DFT results

| Crystal | Symmetry | Method | DOS within ~0.2 eV of EF [states/eV per atom] | Fermi-surface average of vF [10⁵ m/s] |
|---|---|---|---|---|
| Sc2NiZn | Fm-3m | optB88-vdW | 0.659 | 4.010 |